Calculated properties

formula, symmetry, theory, remark, result
Li₄Cr₃MoO₈, "R3̄m, rhombohedral", HSE, -, formation energy -2.2 eV/atom
LiFeCrF₆, "Cmmm, orthorhombic", r2SCAN+U, the magnetic order is undecided, magnetic moment 0.1 μB/atom